Simulation summary

Task: estimate the PET-OMat-S (machine-learned potential) result for Ti₄VPd₃ (110) [#123] (thickness t = 4.1 Å).
Answer: surface energy 1.67 J/m²